{"formula": "a-In-Zn-O (cation ratio In:Zn = 2:1)", "case": "O atom (bonded to 4 In; 3.56 Å from the defect) at an O vacancy (charge +2; the missing O was bonded to 3 In; nearest metals In at 2.0 Å, In at 2.0 Å, In at 2.2 Å, In at 3.4 Å and In at 3.4 Å)", "xc": "r2SCAN", "remark": "not checked against measurements; a learned potential made the glass; without the cell's charged background, about 0.2 eV higher per unit of positive charge; with the core hole its sign may differ", "initial-state O 1s binding energy relative to the average for oxygen in the defect-free film [eV]": 0.23, "O 1s binding energy shift in the initial-state approximation, relative to the same atom without the defect [eV]": 0.27}
{"formula": "amorphous InGaZnO_x (In/Ga/Zn molar ratio 1/2/1)", "case": "O atom (bonded to 1 In, 1 Ga and 1 Zn; 3.10 Å from the defect) at an O vacancy (charge +2; the missing O was bonded to 1 In, 1 Ga and 1 Zn; nearest metals In at 2.1 Å, Zn at 2.3 Å, Ga at 2.6 Å, Ga at 3.7 Å and Ga at 3.9 Å)", "xc": "r2SCAN", "remark": "not checked against measurements; a learned potential made the glass; without the cell's charged background, about 0.2 eV higher per unit of positive charge; with the core hole its sign may differ", "initial-state O 1s binding energy relative to the average for oxygen in the defect-free film [eV]": -0.11, "O 1s binding energy shift in the initial-state approximation, relative to the same atom without the defect [eV]": 0.51}
{"formula": "amorphous InGaZnO_x (In/Ga/Zn molar ratio 1/4/1)", "case": "O atom (bonded to 1 In and 2 Ga; 3.14 Å from the defect) at an O vacancy (charge 0; the missing O was bonded to 2 Ga and 1 Zn; nearest metals Zn at 1.3 Å, Ga at 1.5 Å, Ga at 2.9 Å, Ga at 3.2 Å and Ga at 3.3 Å)", "xc": "r2SCAN", "remark": "not checked against measurements; a learned potential made the glass; with the core hole its sign may differ", "initial-state O 1s binding energy relative to the average for oxygen in the defect-free film [eV]": -0.43, "O 1s binding energy shift in the initial-state approximation, relative to the same atom without the defect [eV]": -0.15}